formula	space group	case	method	result	expt.
tetragonal TlGaSe₂	I4/mcm, no. 140	-	DFT-r2SCAN	density 6.77 g/cm³; cohesive energy 2.63 eV/atom; states at Fermi level 0.035 per eV per atom	density = 6.72 g/cm³ (TlSe type, high-pressure form II, directly measured density)
tetragonal Cr₈Ti₇SnF₄₈	I4/mmm, no. 139	-	r2SCAN+U	density 2.95 g/cm³; energy above competing phases 89 meV/atom	-
C14 ScFe₂	P6₃/mmc, no. 194	-	DFT-r2SCAN	density 5.93 g/cm³; energy above competing phases 18 meV/atom; cohesive energy 4.60 eV/atom; states at Fermi level 0.69 per eV per atom	-
C2ONSF	Pca21	-	r2SCAN+rVV10	density 1.88 g/cm³; energy above competing phases 267 meV/atom; cohesive energy 5.02 eV/atom	-
rhombohedral GeSb₂Te₄	R3m, no. 160	-	r2SCAN+rVV10	density 6.30 g/cm³; energy above competing phases 15 meV/atom; cohesive energy 2.91 eV/atom	GeSb2Te4 (stable, layered, R-3m): density = 6.467 g/cm³ (calculated from lattice parameters)
tetragonal Li₂CaHfF₈	I-4, no. 82	-	DFT-r2SCAN	density 4.70 g/cm³; energy above competing phases -14 meV/atom; cohesive energy 5.41 eV/atom	-
monoclinic HfTi₄N₄	Cm, no. 8	-	r2SCAN+rVV10	density 7.22 g/cm³; cohesive energy 6.89 eV/atom; states at Fermi level 0.466 per eV per atom	-
tetragonal Sr₈Bi₅Br	I-4, no. 82	-	r2SCAN+rVV10	density 5.92 g/cm³; energy above competing phases 18 meV/atom; cohesive energy 3.41 eV/atom	-
CsGaH3	C2/m	-	DFT-r2SCAN	density 3.45 g/cm³; energy above competing phases 3 meV/atom; cohesive energy 2.40 eV/atom	-
rhombohedral La₃YO₆	R-3, no. 148	-	DFT-r2SCAN	density 5.71 g/cm³; energy above competing phases 3 meV/atom; cohesive energy 7.02 eV/atom	-
Sc4AsS3	I4/mmm	-	r2SCAN+rVV10	density 3.99 g/cm³; energy above competing phases 8 meV/atom; cohesive energy 5.66 eV/atom; states at Fermi level 0.44 per eV per atom	-
monoclinic LuZr₂N₃	C2/m, no. 12	-	DFT-r2SCAN	density 8.94 g/cm³; energy above competing phases 7 meV/atom; cohesive energy 7.01 eV/atom; states at Fermi level 0.26 per eV per atom	-
cubic ScMg₂Ag	F-43m, no. 216	-	DFT-r2SCAN	density 4.18 g/cm³; energy above competing phases 5 meV/atom; cohesive energy 2.72 eV/atom; states at Fermi level 0.51 per eV per atom	-
monoclinic Bi₈In₃Nb₄SbO₂₈	P2/m, no. 10	spin-paired calculation	DFT-HSE06	density 7.91 g/cm³	-
orthorhombic YbMnO₃	-	-	DFT-r2SCAN	density 8.50 g/cm³; energy above competing phases -37 meV/atom; cohesive energy 5.59 eV/atom	-
tetragonal ordered Hg₀.₇₅Zn₀.₂₅Te	I-42m, no. 121	-	r2SCAN+rVV10	density 7.43 g/cm³; energy above competing phases 4 meV/atom; cohesive energy 1.99 eV/atom; states at Fermi level 0.00 per eV per atom	-
Sc5As2	C2/c	-	DFT-r2SCAN	density 4.15 g/cm³; energy above competing phases 38 meV/atom; cohesive energy 4.61 eV/atom; states at Fermi level 0.80 per eV per atom	-
orthorhombic RbIn₃O₅	Pnma, no. 62	-	DFT-r2SCAN	density 6.19 g/cm³; energy above competing phases -4 meV/atom; cohesive energy 4.27 eV/atom	-
triclinic ordered Hf₀.₇₅Zr₀.₂₅O₂	P-1, no. 2	-	DFT-r2SCAN	density 9.03 g/cm³; energy above competing phases 1 meV/atom; cohesive energy 7.77 eV/atom	-
orthorhombic ThNi₂	Cmmm, no. 65	spin-paired calculation	DFT-r2SCAN	density 10.68 g/cm³; cohesive energy 5.45 eV/atom; states at Fermi level 1.036 per eV per atom	-
CaPdBi	Pnma	-	r2SCAN+rVV10	density 8.28 g/cm³; energy above competing phases -57 meV/atom; cohesive energy 3.89 eV/atom; states at Fermi level 0.47 per eV per atom	-
monoclinic AgIn₃P₂Te₂	Cm, no. 8	-	DFT-r2SCAN	density 5.39 g/cm³; energy above competing phases 49 meV/atom; cohesive energy 3.00 eV/atom	-
Ba2CdAs2	Cmc21	-	DFT-r2SCAN	density 5.42 g/cm³; energy above competing phases -69 meV/atom; cohesive energy 3.33 eV/atom	-
monoclinic V₁₅AuC₈	Cm, no. 8	-	DFT-r2SCAN	density 6.66 g/cm³; energy above competing phases 130 meV/atom; cohesive energy 6.03 eV/atom; states at Fermi level 0.42 per eV per atom	-